Computed values

## Mn2CoSn(010) (Imm2, #44)
r2SCAN meta-GGA results
surface formation energy: 1.29 J m-2

## Rh2Th2O7(100) (Fd-3m, #227)
r2SCAN meta-GGA results
surface formation energy: 1.26 J m-2

## Lu2Zn6Th2O6S7 (Amm2), (001) surface
r2SCAN meta-GGA results
remark: may be polar
surface formation energy: 2.34 J m-2

## Ni2SiO4(310) (Fd-3m, #227)
r2SCAN+U results
surface formation energy: 1.91 J m-2